Calculated properties

According to PBEsol on HSE06 geometries, S on N's site next to a vacancy of N in wurtzite GaN (P63mc) (charge +1, spin 1/2, about C1 symmetry) has a net spin magnetization summed over all Ga sites of 0.61 electrons, a net spin magnetization summed over all N sites of 0.39 electrons and a net spin magnetization summed over all S sites of 0.00 electrons.
At the DD-PBE0 on HSE06 geometries level, Ga on Si's site next to S on O's site in α-quartz SiO2 (P3221) (charge +2, spin 1/2, about C1 symmetry) shows a net spin magnetization summed over all Ga sites of 0.00 electrons, a net spin magnetization summed over all O sites of 0.26 electrons, a net spin magnetization summed over all S sites of 0.74 electrons and a net spin magnetization summed over all Si sites of 0.00 electrons.
According to r2SCAN on HSE06 geometries, a Te–Ga defect pair (TeSi–GaSi) in diamond cubic silicon (charge state 0, total spin 1/2, approximate point group C3v) (remark: the cell is far too small for this state; sensitive to the k-mesh) has a net spin magnetization summed over all Ga sites of 0.01 electrons, a net spin magnetization summed over all Si sites of 0.96 electrons and a net spin magnetization summed over all Te sites of 0.02 electrons.
At the DD-PBE0 on HSE06 geometries level, a vacancy–Zn defect pair (VP–ZnGa) in zinc-blende gallium phosphide (F$\bar{4}$3m) (charge state +1, total spin 1/2, approximate point group C3v) (remark: this charge is never the stable one) shows a net spin magnetization summed over all Ga sites of 0.71 electrons, a net spin magnetization summed over all P sites of 0.24 electrons and a net spin magnetization summed over all Zn sites of 0.05 electrons.
At the DFT-HSE06 level, a Ga-for-Zr substitution (GaZr) in monoclinic zirconia (charge state +1, total spin 1, approximate point group C1) (remark: a lower, rearranged state exists) shows a net spin magnetization summed over all Ga sites of -0.01 electrons, a net spin magnetization summed over all O sites of 2.07 electrons and a net spin magnetization summed over all Zr sites of -0.06 electrons.
At the DD-PBE0 on HSE06 geometries level, Ga on Hf's site next to N on O's site in HfZrO4 (Pc) (polar orthorhombic phase, Hf and Zr in alternate (001) planes, charge +1, spin 1/2, on the O site with 2 Hf and 1 Zr at a mean 2.11 Å, about C1 symmetry) shows a net spin magnetization summed over all Ga sites of -0.01 electrons, a net spin magnetization summed over all Hf sites of 0.01 electrons, a net spin magnetization summed over all N sites of 0.79 electrons, a net spin magnetization summed over all O sites of 0.21 electrons and a net spin magnetization summed over all Zr sites of 0.00 electrons.
According to DFT-HSE06, a Zn–Ge defect pair (ZnGa–GeGa) in beta-gallium oxide (+1 charge state, spin-1/2, at Ga sites with 4 and 4 O neighbors at average distances of 1.84 and 1.84 Å respectively, near-C1 symmetry) has a net spin magnetization summed over all Ga sites of -0.02 electrons, a net spin magnetization summed over all Ge sites of 0.00 electrons, a net spin magnetization summed over all O sites of 1.02 electrons and a net spin magnetization summed over all Zn sites of 0.00 electrons.
According to DD-PBE0 on HSE06 geometries, interstitial N (N$_\text{i}$) in IGZO (P2/m) (ordered Ga/Zn rows, net charge 0, S = 1/2 spin state, roughly Cs-symmetric) has a net spin magnetization summed over all Ga sites of 0.00 electrons, a net spin magnetization summed over all In sites of 0.01 electrons, a net spin magnetization summed over all N sites of 0.75 electrons, a net spin magnetization summed over all O sites of 0.23 electrons and a net spin magnetization summed over all Zn sites of 0.00 electrons.
According to DFT-HSE06, a Nb–Ga defect pair (NbSn–GaSn) in tetragonal rutile tin dioxide (+1 charge state, S = 1/2, symmetry close to Cs) has a net spin magnetization summed over all Ga sites of -0.01 electrons, a net spin magnetization summed over all Nb sites of 0.00 electrons, a net spin magnetization summed over all O sites of 1.02 electrons and a net spin magnetization summed over all Sn sites of -0.01 electrons.